Calculated properties

crystal; system; method; remark; energy of the activated complex (ref. charge-neutral passivated site alone and free H2S) [eV]; E_final − [E(isolated neutral passivated site) + E(H2S, gas)] [eV]
SiO2 on Si(001); Si dangling bond (backed by three Si, a model of the Pb1 centre) near the interface, 0.6 Å into the Si from interface 2, total charge 0, reaction: Si-H + H2S → Si-SH + H2; HISS; "one path at one site in one model; not checked against measurements"; 2.81; 0.70